First-principles data

L12 PbPd3(111) slab / DFT-PBE / surface energy: 0.97 J/m2
ErOS2Sc(001) slab (P4/nmm) / DFT-r2SCAN / surface energy: 0.51 J/m2
γ-zirconium monohydride(100) slab / r²SCAN+rVV10 / surface energy: 2.09 J/m2
LuPd2Y(111) slab (Fm-3m) / DFT-r2SCAN / surface energy: 1.30 J/m2
As2IrPt2Y5(010) slab (Cmcm) / r²SCAN+rVV10 / surface energy: 0.85 J/m2
Li3Pd (Fm-3m), (110) surface / DFT-r2SCAN / surface energy: 0.70 J/m2
BiCl6Na(2-1-13) slab (R-3) / vdW-DF3-opt2 / surface energy: 0.12 J/m2
AsSSrY(10-14) slab (R3m) / DFT-r2SCAN / surface energy: 0.57 J/m2